Calculated properties

CaIr2O6 in P-31m, no. 162; r2SCAN; bulk modulus 112 GPa
Li2MgGeTe4 in I-42m; HSE06; computed Eg^dir 1.84 eV; computed energy gap including spin-orbit interaction 1.43 eV; density 4.18 g/cc; E_hull (compound itself excluded from the hull) 13 meV per atom
Nb2SbS10 in P21212, no. 18; r2SCAN+D4; atomic volume 27.9 Å3/atom
MgCd2Te3 in Cmc21; r2SCAN; net magnetic moment μ 0.00 μ_B/atom